First-principles data

InAuSb2 (space group P3m1), on the lattice of InGaSb2 | PET-OMat-S (machine-learned potential) (remark: without LO-TO splitting) | ω_max(Γ) 146 cm-1
tetragonal RuNb, uniaxially strained by -0.5% along [110] | PBE (remark: without LO-TO splitting) | ω_max(Γ) 149 cm-1